compound & space group & case & functional & aluminum-27 nuclear quadrupole coupling eQV_zz/h [MHz] & Voronoi atomic spin population ρ [electrons] \\
\hline
alpha-aluminum oxide & R-3c & interstitial Fe atom (Fe$_\text{i}$), charge 0, spin 1, about S6 symmetry, nucleus: Al with 6 O at 1.87 to 2.05 Å and 1 Fe at 2.13 Å, 2.13 Å from the atom with the most spin, mean of 2 alike & DD-PBE0 on HSE06 geometries & -10.8 & -0.032 \\
aluminum nitride (AlN) & - & Al self-interstitial (Al$_\text{i}$), charge 0, spin 1/2, about Cs symmetry, nucleus: Al with 4 N at 1.87 to 1.91 Å, 2.83 Å from the atom with the most spin & PBEsol on HSE06 geometries & -2.33 & 0.009 \\